At the DFT-LDA level, Ga$_{\mathrm{P}}^{0}$ (site 1 of 2) in trigonal Ga$_3$Al$_3$N$_4$P$_2$ (P3m1) (36-atom cell) shows an average DOS within approximately ±0.4 eV of the Fermi level of 0.088 states/eV per atom. According to HSE12s, Cd$_{\mathrm{Sn}}$ (9-fold site) in orthorhombic Ba$_3$In$_2$Sn$_3$ (Cmcm) (16.7% Cd) has an average DOS within approximately ±0.4 eV of the Fermi level of 0.359 states/eV per atom. According to optB86b-vdW, rhombohedral Ta$_4$V$_3$C$_7$ (R$\bar{3}$m) has an average DOS within approximately ±0.4 eV of the Fermi level of 0.459 states/eV per atom. According to HSE03, V$_{\mathrm{Ag}}^{0}$ in tetragonal NiAgIn$_4$ (P4/mmm) (24-atom cell) has an average DOS within approximately ±0.4 eV of the Fermi level of 0.379 states/eV per atom. According to MS0, monoclinic Ba$_3$Hf$_3$AsP$_5$ (Cm) has an average DOS within approximately ±0.4 eV of the Fermi level of 0.144 states/eV per atom. According to r2SCAN+SOC, Ti$_{\mathrm{Hf}}^{0}$ in rhombohedral HfWTi$_3$C$_5$ (R3m) (40-atom cell) has an average DOS within approximately ±0.4 eV of the Fermi level of 0.235 states/eV per atom. According to HSEsol, Ba2LaIrO6 (R-3) has an average DOS within approximately ±0.4 eV of the Fermi level of 0.018 states/eV per atom and a maximum site-projected spin moment of 1.063 Bohr magnetons. At the hybrid DFT (HSE06) level, Sn$_{\mathrm{Mg}}^{0}$ in hexagonal MgSn$_5$ (P$\bar{6}$2m) (36-atom cell) (remark: doubtful) shows an average DOS within approximately ±0.4 eV of the Fermi level of 0.441 states/eV per atom.